K$_{2}$SeBr$_{6}$ (potassium hexabromoselenate) in Fm$\bar{3}$m, +0.5% equibiaxial strain in (001); GGA-PBE; theoretical smallest valence-to-conduction band gap at the same k-point 1.949 eV
Mg$_{5}$Se$_{4}$Te in I$\bar{4}$m2; GGA-PBEsol; theoretical smallest valence-to-conduction band gap at the same k-point 1.973 eV